Simulation summary

- trigonal Ga2In2Se3Te [P3m1]: HSE03 calculated band gap 0.49 eV